Q: What does r2SCAN give for tetragonal ZnLaSn (P4/nmm) (using the MgLaSn cell parameters)?
A: The mean nearest-neighbour distance is 3.070 Å and the average nearest-neighbor distance at the 12-coordinate Zn site is 3.199 Å.

Task: estimate the r2SCAN result for tetragonal BaAlAu2Ga (I-4m2) (using the BaMgAu2Ga cell parameters).
Answer: mean nearest-neighbour distance 2.796 Å and average nearest-neighbor distance at the 4-coordinate Al site 2.602 Å

Q: What does HSE06 give for tetragonal Al3BN2P2 (P-4m2) ((001) biaxial strain, ε∥ = +2.4%, ε⊥ = 0)?
A: The mean nearest-neighbour distance is 1.988 Å, the shortest center-to-vertex distance in the Al coordination polyhedron is 1.956 Å and the longest Al bond length in the first coordination shell is 1.976 Å.

Q: What does r2SCAN give for kesterite CZTSe ([110]–[001] shear strain: +4.5%)?
A: The mean nearest-neighbour distance is 2.435 Å, the shortest center-to-vertex distance in the Cu coordination polyhedron is 2.405 Å and the longest Cu bond length in the first coordination shell is 2.423 Å.

Task: estimate the r2SCAN result for tetragonal Pd2AgZn (P4/mmm) (using the Au2AgZn cell parameters).
Answer: mean nearest-neighbour distance 2.728 Å and average nearest-neighbor distance at the 13-coordinate Pd site 2.898 Å

Q: What does r2SCAN give for tetragonal Pd4Zn2AgSn (P4/mmm) (using the Pd4Zn2InSn cell parameters)?
A: The mean nearest-neighbour distance is 2.729 Å and the average nearest-neighbor distance at the 8-coordinate Ag site is 2.763 Å.

Q: What does r2SCAN give for hexagonal ZrVAs2 (P63mc) (using the ZrTiAs2 cell parameters)?
A: The mean nearest-neighbour distance is 2.611 Å and the average nearest-neighbor distance at the 6-coordinate V site is 2.595 Å.

Q: What does r2SCAN give for monoclinic Ag10InSn (C2/m) ((001) biaxial strain, ε∥ = +3%, ε⊥ = 0)?
A: The mean nearest-neighbour distance is 2.942 Å, the shortest center-to-vertex distance in the Sn coordination polyhedron is 2.987 Å and the longest Sn bond length in the first coordination shell is 3.091 Å.

Task: estimate the r2SCAN result for hexagonal Ba2Zn2SiPb (P-6m2) ([1-100]–[11-20] shear strain: +0.75%).
Answer: mean nearest-neighbour distance 2.933 Å, shortest center-to-vertex distance in the Si coordination polyhedron 2.625 Å and longest Si bond length in the first coordination shell 2.656 Å

Task: estimate the HSE06 result for tetragonal BaY2ZnSe5 (I4/mcm) (using the BaLa2ZnSe5 cell parameters).
Answer: mean nearest-neighbour distance 2.757 Å and average nearest-neighbor distance at the 8-coordinate Y site 3.073 Å

Q: What does r2SCAN+D3(BJ) give for triclinic AuSeCl (P-1) (using the AuSCl cell parameters)?
A: The mean nearest-neighbour distance is 2.341 Å and the average nearest-neighbor distance at the 3-coordinate Se site is 2.397 Å.

Task: estimate the r2SCAN result for rhombohedral Cd5STe4 (R3m) (using the Hg5STe4 cell parameters).
Answer: mean nearest-neighbour distance 2.758 Å and average nearest-neighbor distance at the 4-coordinate Cd site 2.796 Å

Task: estimate the PBEsol result for trigonal Ga5Sb3N6As2 (P3m1) (using the Ga5Al3N6As2 cell parameters).
Answer: mean nearest-neighbour distance 2.003 Å and first-shell ⟨d⟩ at the Sb site 2.183 Å

Q: What does HSE06 give for Mg3HgTe4 (P-43m) (+3% uniaxial strain along [001], other dimensions held)?
A: The mean nearest-neighbour distance is 2.831 Å, the shortest center-to-vertex distance in the Te coordination polyhedron is 2.825 Å and the longest Te bond length in the first coordination shell is 2.873 Å.

Q: What does HSE06 give for trigonal Pb2SnS2Te (P-3m1) (uniaxial [0001] strain of +2.4%, laterally clamped)?
A: The mean nearest-neighbour distance is 3.032 Å, the shortest center-to-vertex distance in the Te coordination polyhedron is 3.234 Å and the longest Te bond length in the first coordination shell is 3.234 Å.

Q: What does r2SCAN give for monoclinic Y4In3GaSe2 (Pm) (uniaxial [010] strain of +2.4%, laterally clamped)?
A: The mean nearest-neighbour distance is 2.843 Å, the shortest center-to-vertex distance in the In coordination polyhedron is 2.621 Å and the longest In bond length in the first coordination shell is 2.750 Å.

Q: What does r2SCAN give for tetragonal SrAlSi (P4/nmm) (using the CaAlSi cell parameters)?
A: The mean nearest-neighbour distance is 2.735 Å and the average nearest-neighbor distance at the 9-coordinate Sr site is 3.203 Å.

Task: estimate the r2SCAN result for TiTa2Nb3 (P4/mmm) (on the lattice of TiTa2Mo3).
Answer: mean nearest-neighbour distance 2.765 Å and average nearest-neighbor distance at the 8-coordinate Nb site 2.770 Å

Task: estimate the PBEsol result for tetragonal Cd4SnSb (P4/mmm) (using the Mg4SnSb cell parameters).
Answer: mean nearest-neighbour distance 2.919 Å and average nearest-neighbor distance at the 10-coordinate Cd site 3.211 Å

Task: estimate the r2SCAN+D3(BJ) result for monoclinic RuSe2 (ruthenium diselenide) (C2/m) ([001]–[010] shear strain: +1.2%).
Answer: mean nearest-neighbour distance 2.403 Å, shortest center-to-vertex distance in the Se coordination polyhedron 2.359 Å and longest Se bond length in the first coordination shell 2.566 Å

Task: estimate the r2SCAN result for Mg2Pb3S5 (R-3m) (+2% uniaxial strain along [1-100], other dimensions held).
Answer: mean nearest-neighbour distance 2.819 Å, shortest center-to-vertex distance in the S coordination polyhedron 2.685 Å and longest S bond length in the first coordination shell 2.990 Å

Task: estimate the r2SCAN result for TiMoSi (Fmmm) (on the lattice of ZrMoSi).
Answer: mean nearest-neighbour distance 2.632 Å and average nearest-neighbor distance at the 15-coordinate Ti site 3.038 Å

Task: estimate the r2SCAN result for orthorhombic Mo3Ru (Immm) (using the Nb3Ru cell parameters).
Answer: mean nearest-neighbour distance 2.735 Å and average nearest-neighbor distance at the 8-coordinate Mo site 2.782 Å

Q: What does r2SCAN give for cubic MgHf3N4 (Pm-3m) ([001]–[110] shear strain: +3.6%)?
A: The mean nearest-neighbour distance is 2.243 Å, the shortest center-to-vertex distance in the N coordination polyhedron is 2.243 Å and the longest N bond length in the first coordination shell is 2.243 Å.